Computed values

We ran PBEsol on r2SCAN geometries on the model's 23 Ti atoms bonded to five N and one O in the electrode in a stack of sandwich of non-crystalline HfO2 between TiN(001) slabs (oxygen content raised by 5.2 atoms per nm²) (remark: atoms' shifts narrowly missed their lab check; one small model of the interface; the stack has a lower, rebuilt form) and found that its mean initial-state Ti 2p binding energy shift relative to the electrode-interior average is 0.51 eV, its min. initial-state Ti 2p BE shift vs. the mean BE inside the electrode is 0.21 eV and its maximum initial-state contribution to the Ti 2p binding-energy shift, measured from the mean line inside the electrode is 0.70 eV.
When the model's 39 Ti atoms bonded to six N in the electrode in a stack of amorphous ZrO2 between TiN(001) electrodes with 5.2 more O per nm² is calculated with PBEsol on r2SCAN geometries (remark: atoms' shifts narrowly missed their lab check; one small model of the interface), the mean initial-state Ti 2p binding energy shift relative to the electrode-interior average is 0.08 eV, the min. initial-state Ti 2p BE shift vs. the mean BE inside the electrode is -0.05 eV and the maximum initial-state contribution to the Ti 2p binding-energy shift, measured from the mean line inside the electrode is 0.21 eV.